{"compound": "ScTiCu", "space_group": "P4/nmm", "method": "r2SCAN", "theoretical density [g/cc]": 4.970, "average nearest-neighbour interatomic distance [Å]": 2.708, "lattice constant a [Å]": 3.089, "c [Å]": 10.95, "Sc-site bond length averaged over the 13 nearest neighbours [Å]": 3.125}
{"compound": "ZnNi₃S₄", "space_group": "P4̄3m", "method": "HSE06", "remark": "doubtful: it includes the strain energy of another functional's geometry", "E_form [eV/atom]": -0.14}
{"compound": "TaFeCo₄", "space_group": "F4̄3m", "method": "r2SCAN", "remark": "doubtful", "cell volume per atom [A^3/atom]": 12.1}
{"compound": "W₃MoSe₂Te₆", "space_group": "P3m1", "method": "TASK", "calculated bandgap [eV]": 0.24}
{"compound": "Mg4SeSTe2", "space_group": "Ama2", "method": "LDA", "calculated bandgap [eV]": 1.74}
{"compound": "Hf₂N₂Se", "space_group": "P6₃/mmc", "system": "(0001) plane strained biaxially by +1.6%", "method": "HSE06", "calculated direct gap Eg,dir [eV]": 2.675}
{"compound": "CoPt6In", "space_group": "P4/mmm", "method": "PBEsol+DMFT", "remark": "not the ground state", "calculated bandgap [eV]": 0.00}
{"compound": "AlB2-type HfB₂", "space_group": "P6/mmm", "system": "+1% uniaxial strain parallel to [11̄00]", "method": "HSE06", "DOS near EF (about ±0.2 eV) [states/eV per atom]": 0.083}